Computed values

* K3Au3Bi2 (P63mc): r2SCAN+rVV10 bulk modulus 17 GPa
* GdIr (Fm-3m): DFT (r2SCAN) bulk modulus 102 GPa
* tetragonal Cu2GaSe2I (#119): r2SCAN+rVV10 bulk modulus 63 GPa
* hexagonal CaScAu2Si2 (#187): DFT (r2SCAN) bulk modulus 89 GPa
* cubic FeRh2Zn (#225): DFT (r2SCAN) bulk modulus 210 GPa
* hexagonal LuRu3B2 (#191): DFT (r2SCAN) bulk modulus 244 GPa
* FeB2O4 (I-42d): r2SCAN+U bulk modulus 178 GPa
* tetragonal La3Ta4N3 (#129): DFT (r2SCAN) bulk modulus 146 GPa
* ErRuSn (Pnma): DFT-PBE bulk modulus 107 GPa
* cubic NiGeSe (#198): DFT (r2SCAN) bulk modulus 112 GPa
* GdIrSn (P-62m): DFT (r2SCAN) bulk modulus 127 GPa
* hexagonal Laves phase YbOs2: DFT (r2SCAN) bulk modulus 217 GPa
* orthorhombic RuIr2Zn (#63): DFT-PBE bulk modulus 250 GPa
* tetragonal CaIrP (#109): DFT (r2SCAN) bulk modulus 123 GPa
* cubic MgPd2Ga (#225): DFT-PBE bulk modulus 120 GPa
* trigonal Li2CrHO2 (#164): DFT (r2SCAN) bulk modulus 93 GPa